Computed values

compound	symmetry	case	theory	theoretical bandgap energy [eV]	expt.
Al₂In₂N₃Sb	Pm	ε_biax = -1.5% in the (100) plane	LDA	0.00	-
MoNb₅	P4/mmm	-	BLYP	0.00	-
Sn3SeS5	R3	-	GW (G0W0 from r2SCAN)	2.32	-
NaCl-type GaTe	-	under +6.75% shear between [001] and [110]	HSE06	0.00	unstrained GaTe (C2/m): band gap 1.66 eV (298 K)
TiVCN	R3m	under 5 GPa pressure	PBEsol+DMFT	0.00	-
Mg₃BN₃	P4/mmm	under 8 GPa pressure	r2SCANh	1.25	-
Ga₂In₂PSb₃	P3m1	ε_[0001] = +0.8%, uniaxial	r2SCAN+rVV10	0.00	-
Li₂H₆PtO₆	P3̄	ε_biax = -1.5% in the (0001) plane	B1WC	4.37	-
Ga₃InNAs₃	Pm	ε_biax = +3% in the (010) plane	HSE06	0.00	-
rhombohedral TiBaO₃	R3m	-	DD-PBE0	3.78	TiBaO3 (tetragonal, P4mm): band gap 3.3 eV
IrCuK₂H₆	P3̄m1	ε_biax = -0.5% in the (0001) plane	DD-r2SCANH	4.51	-
Ti3NbRu4	P4/mmm	-	HSE06	0.00	-